Simulation summary

Crystal & System & Method & Remark & Quadrupole coupling C_Q of ¹⁷O [MHz] \\
\hline
am-InGaZnO4 & O atom (bonded to 2 In, 1 Ga and 1 Zn; 3.12 Å from the defect) at an O vacancy holding one H (charge +1; as H on metal; the missing O was bonded to 1 In, 2 Ga and 1 Zn; nearest metals Zn at 2.0 Å, Ga at 2.2 Å, In at 2.3 Å, Zn at 3.3 Å and Ga at 3.4 Å) & HSE06 on r2SCAN geometries & such values missed their lab check; a learned potential made the glass; includes a lasting rearrangement of the glass & 2.90 \\